Computed values

crystal; symmetry; case; functional; remark; result
Dy2O3 (dysprosium sesquioxide); Ia-3; Ni interstitial (Ni_i); HSE06; "a lower state may be missing; a further charge may be stable; a charge may not be stable; this method missed its lab check"; highest thermodynamically stable charge state 3 e
zincblende zinc monosulfide; F-43m; H interstitial (H_i); r2SCAN with HSE06 band edges; -; "highest thermodynamically stable charge state 1 e; lowest value of q among the stable charge states -1 e"